Simulation summary

formula  space group  method  result
ZnAl2SnO5  C2/m  r2SCAN+rVV10  formation enthalpy -2.6 eV per atom
KCuS  Cmcm  r2SCAN+rVV10  calculated band-gap energy 1.7 eV